An O atom (bonded to 2 In and 1 Zn; 3.65 Å from the defect) at an O vacancy holding one H (charge +1; as H on metal; the missing O was bonded to 3 In and 1 Zn; nearest metals Zn at 2.0 Å, In at 2.3 Å, In at 2.4 Å, In at 2.8 Å and In at 2.8 Å) in amorphous In-Ga-Zn oxide (In:Ga:Zn = 5:1:6) was studied in DFT-r2SCAN (remark: not checked against measurements; a learned potential made the glass; without the cell's charged background, about 0.2 eV higher per unit of positive charge; with the core hole its sign may differ), where its O 1s XPS binding energy shift (initial-state approximation) referenced to the mean of all O sites in the defect-free film equals -0.26 eV and its initial-state O 1s core-level binding energy shift relative to the same atom in the defect-free structure equals 0.04 eV.
An O atom (bonded to 4 In; 3.16 Å from the defect) at an O vacancy holding two H (charge +2; as one H on metal and a hydroxyl; the missing O was bonded to 4 In; nearest metals In at 2.1 Å, In at 2.2 Å, In at 2.5 Å, In at 2.6 Å and Ga at 3.6 Å) in amorphous In-Ga-O with In:Ga = 2:1 was studied in DFT-r2SCAN (remark: not checked against measurements; a learned potential made the glass; without the cell's charged background, about 0.2 eV higher per unit of positive charge; with the core hole its sign may differ), where its O 1s XPS binding energy shift (initial-state approximation) referenced to the mean of all O sites in the defect-free film equals 0.39 eV and its initial-state O 1s core-level binding energy shift relative to the same atom in the defect-free structure equals 0.17 eV.
Within DFT-r2SCAN, an O atom (bonded to 3 Ga; 2.90 Å from the defect) at interstitial H (charge +1; as a hydroxyl; nearest metals Ga at 2.4 Å, Ga at 2.5 Å, Zn at 2.6 Å, Zn at 2.7 Å and Ga at 2.9 Å) in amorphous mixed oxide of indium, gallium and zinc in the atomic proportions 1:3:6 (remark: not checked against measurements; a learned potential made the glass; without the cell's charged background, about 0.2 eV higher per unit of positive charge; with the core hole its sign may differ) is found to have an O 1s XPS binding energy shift (initial-state approximation) referenced to the mean of all O sites in the defect-free film of 0.70 eV and an initial-state O 1s core-level binding energy shift relative to the same atom in the defect-free structure of 0.47 eV.
Within DFT-r2SCAN, an O atom (bonded to 2 In, 1 Ga and 1 Zn; 3.69 Å from the defect) at an O vacancy (charge +2; the missing O was bonded to 1 In, 2 Ga and 1 Zn; nearest metals In at 2.1 Å, Zn at 2.3 Å, Ga at 2.4 Å, Ga at 2.4 Å and In at 2.8 Å) in amorphous In-Ga-Zn oxide (In:Ga:Zn = 1:3:2) (remark: not checked against measurements; a learned potential made the glass; without the cell's charged background, about 0.2 eV higher per unit of positive charge; with the core hole its sign may differ) is found to have an O 1s XPS binding energy shift (initial-state approximation) referenced to the mean of all O sites in the defect-free film of 0.00 eV and an initial-state O 1s core-level binding energy shift relative to the same atom in the defect-free structure of 0.19 eV.